Calculated properties

AlH3(N(CH3)3) adsorbed on Rh(111) precovered with 2.5 Me-amd per nm², 1.57 nm² cell, Me-amd: N,N'-dimethylacetamidinate by rev-vdW-DF2 (remark: it may split as it lands) => net Bader charge on the adsorbate 1.01 e, work function change on adsorption -0.60 eV, highest harmonic wavenumber of the adsorbate 3052 cm-1
N2H4 adsorbed on Ir(111) precovered with 7.8 CO per nm², 1.03 nm² cell by rev-vdW-DF2 (remark: the layer rearranges into a higher form than its reference, and a lower one may exist) => net Bader charge on the adsorbate 0.38 e, work function change on adsorption -0.70 eV, highest harmonic wavenumber of the adsorbate 3368 cm-1